Q: What does EAM (force field) give for Co₂Pd₅AuNi₆ (C2, no. 5)?
A: The bulk modulus B is 156 GPa.

Q: What does GGA-PBEsol give for BaGaAlS₄ (P4/nbm, no. 125)?
A: The volume is 24.9 Å³/atom.